Computed values

When the formation of Mo(CH₃NCH₂)(N(CH₃)₂)3* and H* from Mo(N(CH₃)₂)4* on the (110) surface of Mo with Zn preadsorbed at an areal density of 14.3 nm⁻² (1.75 nm² cell) is calculated with rev-vdW-DF2 (remark: this method missed its lab check on clean surfaces' barriers; the barrier may be too high, as the path starts above the reactants' lowest state; it binds differently on the clean surface), the energy of the transition state less that on the clean surface, both relative to the gas is 4.12 eV.
When the elementary step CH₃CH* → CH₃C* + H* at the Al/Ru-terminated (110) surface of RuAl is calculated with optB88-vdW//rev-vdW-DF2 (remark: not checked against measurements), the reaction energy (each species adsorbed separately) is -0.81 eV.
We ran r²SCAN on Al substituting for Si at the coincidence interface of C54 TiSi2(001) with bcc Ta(110) (substituting for Si 3.4 Å from the interface plane, one solute atom per 1.18 nm², matched at 6:15 surface cells, rotated by 10.7°, Ta strained by 1.6% and 0.2%, with a the shortest axis and c the longest) (remark: not checked against measurements; an idealized interface, with no sites tried inside the Ta) and found that its segregation energy from a substitutional site in bulk TiSi2 (negative if bound) is -0.24 eV.
We ran GGA-PBEsol on Ru incorporated on an interfacial Al lattice site in a commensurate Al₃Sc(111)/Ti(0001) heterostructure (one solute atom per 0.87 nm², matched at 1:4 surface cells, rotated by 0°, Ti strained by -1.6% and -1.6%) (remark: not checked against measurements; an idealized interface, with no sites tried inside the Ti) and found that its segregation energy from a substitutional site in bulk Al3Sc (negative if bound) (most stable site) is 0.22 eV.
We ran r²SCAN+rVV10 on bare Rh(111) following oxygen adsorption, 24.1 × 10¹⁴ cm⁻² O added (0.75 nm² cell) (remark: a rebuilt layer, which a real surface needn't reach; r2SCAN+rVV10's magnetism here may be an artefact) and found that its number of broken back bonds in the cell is 48.
We ran LAK on r²SCAN geometries on an O atom (bonded to 3 In; 3.23 Å from the defect) at interstitial H (charge -1; as H on metal; nearest metals In at 1.8 Å, In at 1.9 Å, In at 3.0 Å, In at 3.1 Å and In at 3.1 Å) in amorphous oxide of In and Ga in the atomic ratio 3:1 (remark: such values missed their lab check; a learned potential made the glass; usually not the lowest form at this charge) and found that its quadrupole coupling C_Q of ¹⁷O is 4.88 MHz.
We ran DD-PBE0 on HSE06 geometries on Sn on Si's site next to interstitial Cu in diamond cubic Si (space group Fd-3m) (charge 0, spin 1/2, about C2v symmetry, nucleus: Cu with 9 Si at 2.44 to 2.79 Å and 1 Sn at 2.77 Å, part of the defect and with the most spin) (remark: not checked against measurements; probably depends on the cell's size) and found that its quadrupole coupling eQVzz/h of ⁶³Cu is 4.10 MHz.
We ran r²SCAN on a Zn atom (neighbours O at 1.89 and 1.98 Å; H at 1.66 and 1.80 Å; nearest metal Zn at 2.72 Å; 1.66 Å from the defect) at an O vacancy holding two H (charge 0; as two H on metals; the missing O was bonded to 4 Zn; nearest metals Zn at 1.7 Å, Zn at 2.0 Å, Zn at 2.1 Å, Zn at 2.6 Å and In at 3.1 Å) in amorphous oxide of In and Zn in the atomic ratio 1:5 (remark: not checked against measurements; a learned potential made the glass; with the core hole its sign may differ) and found that its initial-state Zn 1s binding-energy shift (relative to its element's mean in the defect-free film) is 1.11 eV and its initial-state Zn 1s binding-energy shift (relative to the same atom without the defect) is 1.06 eV.
When an ordered monolayer of the silanetriol C6H3F5O3Si (O-H* + R-Si(OH)3 → O-Si(OH)2R* + H2O, R = pentafluorophenyl) on α-quartz SiO2(0001) with 9.7 geminal silanols per nm² (2.44 molecules per nm², 1 per cell) is calculated with optB88-vdW on rev-vdW-DF2 geometries (remark: this kind of calculation missed its lab check; such changes were mostly too negative; the silanes aren't cross-linked), the change in work function on coating (the step in the vacuum level, with no band bending) is 0.10 eV.
We ran HSE on an oxygen-site vacancy adjacent to an aluminum dopant on a zirconium site in monoclinic ZrO₂ (charge 0, spin 1/2, on the O site with 3 Zr at a mean 2.09 Å, about C1 symmetry, nucleus: Zr with 7 O at 2.07 to 2.29 Å, 3.4 Å from the atom with the most spin) (remark: hardly checked against measurements for such a metal; the orbital term is left out, and may be large; the isotropic part lacks core polarization) and found that its axial ⁹¹Zr hyperfine coupling b (A∥ = a + 2b) is 0.47 MHz.
When planar-constrained hexagonal h-AlN with 16.7% of the cations replaced by Ca and 16.7% by Hf (clamped to the wurtzite phase's (0001) plane at +3% biaxial strain, one quasi-random Al32Ca8Hf8N48 cell) is calculated with r²SCAN+rVV10, the effective coordination number of N is 3.8 and the mean bond length of N is 1.973 Å.
When the gas-phase reaction Mo(MeCp)(CO)(NO) + SiH(OSiH3)3 → MoH(Si(OSiH3)3)(MeCp)(CO)(NO) (second reactant: a molecular model of a hydride; surface modeled: silica) is calculated with PBE0-D3(BJ)//ωB97X-D3(BJ) (remark: not checked against measurements; the bond is only partly broken in the product), the reaction enthalpy at 298 K is -174.1 kJ/mol.
When H in-diffusion at the N-terminated ε-TaN(10-11) surface (1.2 H atoms/nm², from its most stable site up to 2.15 Å deep to that 2.15 to 4.3 Å deep) is calculated with BEEF-vdW on rescaled rev-vdW-DF2 geometries (remark: not checked against measurements; the saddle leads to a state with a displaced host atom; not the effective barrier, as the route passes a lower minimum that would trap the atom), the energy of the saddle point relative to the starting site (without zero-point energy) is 1.14 eV.
When a surface Ga atom (bonded to 3 F and 3 O; 1.5 Å below the adsorbate-free surface's top heavy atom) beside reacted HfCl4 (split into Cl3Hf (on F and Ga) and Cl (on Ga)) on β-Ga₂O₃(010) fluorinated with 2.9 terminal F and 8.7 bridging F per nm² (coverage 0.73 per nm²) is calculated with PBEsol ΔSCF on r²SCAN+rVV10 geometries (remark: its lab check passed, but had no case like this; the surface is metastable, as it has a lower form; its calibration, in a metal, may not carry over; other products may be lower), the core-level Ga 2p3/2 binding energy (from the vacuum level of the adsorbate-free surface, calibrated to one measured line) is 1124.12 eV.
When a ruthenium dopant on a silicon site in β-SiC (3C polytype, charge +1, spin 1/2, about D2d symmetry) is calculated with r²SCAN on HSE06 geometries, the net spin on all the C atoms is 0.20 electrons, the net spin on all the Ru atoms is 0.65 electrons and the net spin on all the Si atoms is 0.15 electrons.
We ran optB88-vdW//rev-vdW-DF2 on SiBr2I adsorbed on Sc/Si-terminated ScSi(010) (axes c < a < b) (remark: the same calculation in rev-vdW-DF2 missed its lab check; some starts fell apart, so it may be short-lived) and found that its formation energy (against HBr(g), SiH4(g), HI(g) and H2(g)) is -5.22 eV.